Computed values

Formula & Theory & Remark & M$_{tot}$ (spin only, q = +1) [μB] & M$_{tot}$ (spin only, q = 0) [μB] & M$_{tot}$ (spin only, q = -1) [μB] \\
\hline
OH on Se's site in free-standing monolayer 1T-PtSe2 & DFT-HSE06 & such sites, shapes and spins missed their lab check & 0.0 & 1 & 0.0 \\